Calculated properties

HSE06 predicts that Rh on Si's site in 3C-SiC (F-43m) has a distance from the Rh atom to its nearest neighbour, C (charge +1) of 1.96 Å, a displacement of the Rh atom from the lattice site (charge +1) of 0.01 Å, a distance from the Rh atom to its nearest neighbour, C (charge 0) of 1.99 Å, a displacement of the Rh atom from the lattice site (charge 0) of 0.01 Å, a distance from the Rh atom to its nearest neighbour, C (charge -1) of 2.02 Å and a displacement of the Rh atom from the lattice site (charge -1) of 0.01 Å.
r2SCAN-D4//ωB97X-D3(BJ) predicts that the gas-phase dissociation Zn(CH2tBu)Cl → ZnCl + CH2tBu (remark: not checked against measurements) has a bond dissociation energy at 0 K of 2.90 eV.
optB88-vdW//PBE0-D3(BJ) predicts that the gas-phase reaction AlH2(acac) → AlH(CH3C(O)CHC(CH2)O) + H2 (acac: acetylacetonate) (remark: the same calculation in ωB97M-V missed its lab check) has a reaction enthalpy at 298 K of 106.0 kJ/mol.
RPBE//rev-vdW-DF2 gives Al(N(CH3)2)(Me-amd) adsorbed on Al-terminated θ-CuAl2(001) (Me-amd: N,N'-dimethylacetamidinate) (remark: the same calculation in rev-vdW-DF2 missed its lab check) a formation energy (against Al(s), CH4(g), NH3(g) and H2(g)) of 6.71 eV.
scalar-relativistic MP2 gives an isolated neutral Cr–Pd atom pair (lowest electronic state found, spin-unrestricted) (remark: unlike r2SCAN's) a net number of unpaired spins (1.4 Å apart) of 2 and a net number of unpaired spins (2.2 Å apart) of 6.
RPA@PBEsol on r2SCAN+rVV10 geometries gives an antiparallel bilayer of H-MoTe2 midway between AbA BaB and AbA CbC stacking (sites lettered from the bottom, anions in capitals) (remark: not checked against measurements; sensitive to the layer spacing, which this method didn't relax) an energy relative to AbA BaB stacking of 35.99 meV per unit cell.
LC-ωPBE-D3(BJ)/SMD//B3LYP-D4 predicts that the wet-etch step in which HF and H₃O⁺ in water jointly break the Ge-O bond of the GeO₂ cluster model Ge(OH)F₂-OGe(OH)₃ (3 further explicit waters, etchant at 1 mol/L, its parts already together, associative path) (remark: this method missed its lab check) has a Gibbs energy of the reactant complex relative to the separated reactants (25 °C) of 28.2 kJ/mol, a Gibbs energy of the first intermediate relative to the separated reactants (adduct, 25 °C) of -3.5 kJ/mol, a Gibbs energy of the second transition state relative to the separated reactants (Ge-O forms, 25 °C) of 19.5 kJ/mol, a Gibbs energy of the second intermediate relative to the separated reactants (adduct, 25 °C) of -5.1 kJ/mol, a Gibbs energy of the third intermediate relative to the separated reactants (adduct, 25 °C) of -10.2 kJ/mol and a Gibbs energy of the fourth transition state relative to the separated reactants (Ge-O breaks and H transfer, 25 °C) of 18.7 kJ/mol.
harmonic transition-state theory on RPBE//rev-vdW-DF2 predicts that the reaction Zn(C2H5)* + H* → Zn* + C2H6* on Ru(0001) precovered with 11.8 O per nm² (1.02 nm² cell) (remark: the barrier may be too low, as DFT didn't follow the whole path; DFT didn't follow the whole path) has a log10 of the forward rate constant in s⁻¹ (200 °C, per site at unit coverages) of -3.8, a log10 of the forward rate constant in s⁻¹ (300 °C, per site at unit coverages) of -0.9, a log10 of the forward rate constant in s⁻¹ (400 °C, per site at unit coverages) of 1.1 and a log10 of the backward rate constant in s⁻¹ (300 °C, per site at unit coverages) of -0.1.
HSE06 on r2SCAN geometries gives substitutional B solute on the Ga site at a coherent (111) twin boundary in GaSb (F-43m) (a rotation twin, charge 0) (remark: not checked against measurements) a segregation energy (on the site nearest the fault plane, negative if bound) of 0.033 eV and a segregation energy (on the lowest site near the fault, negative if bound) of -0.011 eV.
LDA on r2SCAN+rVV10 geometries predicts that a shorted MFM capacitor with a Pca21 Hf₀.₅Zr₀.₅O₂(001) ferroelectric layer and SrVO₃(001) electrodes (SrO termination) (8 cation planes thick, ordered alloy, cubic perovskite SrVO3 strained to fit the film, abrupt single-domain model, polarization counted from cubic fluorite) (remark: not checked against measurements; the electrode is strained by up to 6.8%; sensitive to spin) has an out-of-plane electric field in the film (negative if it opposes the polarization) of 1.9 MV/cm.
HSE06 gives an In dopant on a Zr site (InZr) in ordered Hf₀.₅Zr₀.₅O₂ (P2₁) (an ordered alloy) a distance from the In atom to its nearest neighbour, O (charge +1) of 2.07 Å, a displacement of the In atom from the lattice site (charge +1) of 0.16 Å, a distance from the In atom to its nearest neighbour, O (charge -1) of 2.09 Å and a displacement of the In atom from the lattice site (charge -1) of 0.06 Å.
transition-state theory on ωB97M-V//r2SCAN+rVV10 gives the reaction [C4H9O3P]H* + Ru(EtCp)(dmpd) → [C4H9O3P]Ru(EtCp)* + Hdmpd (Ru(EtCp)(dmpd) = (2,4-dimethylpentadienyl)(ethylcyclopentadienyl)ruthenium) at a full inhibitor layer of butylphosphonic acid (bound by BuPO3H2 + OH* → PC4H10O3* + H2O; 3.4 per nm²) on OH-terminated amorphous SiO₂ (4.1 OH nm⁻²) (1.45 nm² cell, gas at 10 Pa) (remark: not checked against measurements; a higher saddle may lie on the way; an unconfirmed saddle; one patch of a glass that a learned potential made; the slab has a lower form; with estimated vibrations) a Arrhenius activation energy of the reaction from the adsorbed state (250 °C) of 1.52 eV, a log10 of the rate constant of the reaction from the adsorbed state in s⁻¹ (250 °C) of -0.4, a log10 of the reverse rate constant in s⁻¹ (250 °C) of 0.7 and a log10 of the forward rate per site in s⁻¹, ignoring the reverse reaction (250 °C) of -7.9.
ωB97X-D3(BJ) gives the addition RuO₄(g) + CH₃OH(g) → RuO₃(CH₃O)(OH)(g) (remark: a species has a lower, rearranged form) a H-O distance (broken bond, in the product) of 3.27 Å, a H-O Mayer bond order (broken bond, in the product) of 0.00, a Ru-O distance (new bond in the product) of 1.91 Å, a Ru-O Mayer bond order (new bond in the product) of 0.92, a H-O distance (new bond in the product) of 0.97 Å and a H-O Mayer bond order (new bond in the product) of 0.94.
r2SCAN+rVV10 gives strontium-doped HfO₂ in the polar Pca2_1 phase, Sr on 3.12% of cation sites with compensating V_O on 1.56% of O sites ((001) film at -3% biaxial strain, one quasi-random Hf31SrO63 cell, uniform polarization reversal with oxygen crossing the cation planes, through Pbcm) (remark: this method missed its lab check; real films switch at far lower fields) an intrinsic coercive field from the path's steepest slope (forward) of 21.9 MV/cm and an intrinsic coercive field from the path's steepest slope (backward) of 19.5 MV/cm.
HSE06 on r2SCAN+rVV10 geometries gives phosphorus-doped 2H-MoS₂ (P63/mmc) at a doping level of 7.7×10²⁰ atoms/cm³ (2.08% S-site substitution) (bulk layered crystal, periodic array of neutral dopants, at the undoped r2SCAN+rVV10 lattice, no spin-orbit coupling) (remark: not checked against measurements) a Fermi level below the valence band edge (undoped host with as many holes in rigid bands) of 0.408 eV and a density of states at the Fermi level (undoped host with as many holes in rigid bands) of 3.2e+21 per eV per cm³.
r2SCAN+rVV10 predicts that SiMe3(OH) adsorbed on amorphous Al2O3 with 7.2 OH per nm² (coverage 0.90 per nm², intact) (remark: one small patch, and a learned potential made the glass; the surface is metastable, as it has a lower form) has a deformation energy of the surface of 0.40 eV, a deformation energy of the adsorbate of 0.09 eV, an interaction energy of the deformed adsorbate and surface of -1.74 eV and a nonlocal dispersion term of the adsorption energy of -0.35 eV.